Cu2CdSnS4 in Fmm2 by TASK → hole mass (harmonic mean over directions) 0.417 m_e
rhombohedral I6KLaLiNa in #146 by PBEsol (remark: doubtful) → hole mass (harmonic mean over directions) 1.617 m_e
ZrSHCl in R3m by r²SCAN+D3(BJ) → hole mass (harmonic mean over directions) 0.880 m_e
La4SiGeBr4 in P2/m by EV93 (remark: doubtful) → hole mass (harmonic mean over directions) 0.951 m_e
tetragonal BaGe2N4Sr in #82 by AM05 → hole mass (harmonic mean over directions) 0.999 m_e
Ba4SnF10 in I4/m by PBEsol (remark: doubtful) → hole mass (harmonic mean over directions) 5.019 m_e
trigonal Al4AsP3 in #156 by MS-PBEl → hole mass (harmonic mean over directions) 0.399 m_e
BiNbO4 in I41/a by PBEsol → hole mass (harmonic mean over directions) 1.259 m_e